Simulation summary

monoclinic Cu2Ga2STe3 (C2), Cd on the Cu site, site fraction 1/8 by HSE06 => calculated widest gap near the Fermi level 1.148 eV, calculated gap between filled and empty levels 0.000 eV
tetragonal Ru6CoAg (P4/mmm), Au on the Ag site, site fraction 1/4 by r2SCAN+SOC => substitution energy -0.88 eV
orthorhombic Fe3PtNi2 (Pmma) by MACE-MPA-0 (machine-learned potential) => shear modulus (Hill average) 79.41 GPa, Young's modulus (Hill average) 208.4 GPa, Poisson's ratio (Hill average) 0.312, longitudinal speed of sound in a polycrystal 5.197 km/s, transverse speed of sound in a polycrystal 2.717 km/s, elastic Debye temperature 391.5 K
Mn2VGeN (I4/mcm) by PBEsol => energy of formation -0.55 eV per atom
TaPd3 (Pmmn), (100) surface, 4.5 Å film by PBEsol => surface energy 2.02 J/m²
trigonal BaInVF6 (P3m1), neutral vacant F site (site 1 of 2), 27-atom host supercell, chemical potentials taken from the elemental phases by HSE06 (remark: doubtful: it includes the strain energy of another functional's geometry) => defect formation energy 5.16 eV
Zr2NbCN2 (P-3m1), (10-10) surface, 11.1 Å film by r2SCAN+SOC (remark: doubtful: it includes the strain energy of another functional's geometry) => surface energy 2.45 J/m²
monoclinic Lu2Si2O7 (C2/m), Ag on the Lu site, site fraction 1/6 by GAM => net spin moment of the cell 2 μB, largest spin moment on one atom 0.659 μB
tetragonal CdHg2Te3 (I-4m2), (100) face, 6.9 Å thick film by HSE06 => ionization potential 5.44 eV
cubic Ti4Co7Ge6 (Im-3m), Re on the Ti site, site fraction 1/8 by r2SCAN => lattice constant a 7.585 Å, mean distance from the doped site to its 12 nearest neighbours 2.701 Å, change in volume per atom -0.232 %
CaCuBi, (110) film, about 9 Å thick, with Ba for the outermost Ca by LDA => calculated band gap 0.00 eV
CaCl2, (101)-oriented film, roughly 14 Å in thickness, outermost Cl sites occupied by Br by HSE06 => calculated band gap 5.69 eV
orthorhombic NiCuAl (Cmcm) by r2SCAN => density of states within about 0.2 eV of the Fermi level 0.280 states/eV per atom
orthorhombic AuSnSb2 (Cmmm), (100) face, 8.8 Å thick film by r2SCAN => work function 4.69 eV
BiSbTe3 (R3m) by r2SCAN+D3(BJ) => lattice constant a 4.337 Å, lattice constant c 31.14 Å
orthorhombic Ra4TeSH4 (Cmmm) by r2SCAN0 => calculated band gap 3.78 eV
trigonal La2Pd6Al (P-3m1), (10-10) face, 9.9 Å thick film by r2SCAN => surface energy 1.34 J/m²
Heusler FeCo2Ge (Fm-3m), Cu on the Fe site, site fraction 1/8 by r2SCAN (remark: doubtful) => spin polarisation near the Fermi level 22.74 %
monoclinic Mg2CdZnO4 (Pm), neutral vacant Cd site (site 2 of 2), 32-site supercell by WC => net spin moment of the cell 1.997 μB, largest spin moment on one atom 0.501 μB
tetragonal CaAg5In (I-4m2), neutral He interstitial defect, 28-atom host supercell, chemical potentials taken from the elemental phases by GAM (remark: doubtful: it includes the strain energy of another functional's geometry) => defect formation energy 1.81 eV
K2SrCd2O4 (C2/m), neutral O interstitial, 27-atom cell, from the pure elements by PBEsol => defect formation energy 0.39 eV
monoclinic VCo4Ni (C2/m) by SevenNet-0 (machine-learned potential) => shear modulus (Hill average) 58.27 GPa, Young's modulus (Hill average) 156.2 GPa, highest zone-centre vibration of the computed cell 275.8 cm⁻¹, energy of mixing from VNi5 and VCo5 in the C2/m structure 19.17 meV/atom, Poisson's ratio (Hill average) 0.340, longitudinal speed of sound in a polycrystal 5.212 km/s
trigonal Ac2S2Te (P-3m1) by HISS => mean electron mass 0.54 electron masses
tetragonal Cd2OS (I-42d) by HSE06 => energy of formation -0.85 eV per atom